Computed values

r²SCAN predicts that Hg₄SSe₃ in No. 215 has a theoretical band gap of 0.00 eV. GGA-PBEsol predicts that a sheet of Hf2ZrS6 has an electron affinity of 5.27 eV.